Simulation summary

When RuOF(ads) → RuO(ads) + F(ads) on Ru(0001) at a B precoverage of 23.6 nm⁻² (1.02 nm² cell) is calculated with r2SCAN+rVV10//rev-vdW-DF2 (remark: this method puts whole depositions too far uphill; a pose with a barely broken bond is lower; an adsorbed state may be short-lived; the surface itself rearranges; the layer rearranges into a lower form than its reference; the layer has a lower arrangement that the search missed; the search may have missed a lower arrangement of the layer), the energy of reaction with all species adsorbed separately is -0.84 eV.